Computed values

compound; case; functional; remark; segregation energy relative to a substitutional site in bulk Mo (negative = favorable segregation) [eV]
Cu at the Σ17 (530)[001] symmetric tilt boundary in bcc Mo; solute swapped for a Mo atom 1.9 Å from the plane of the boundary, one per 0.87 nm² of boundary area; DFT-r2SCAN; this method missed its lab check; -0.37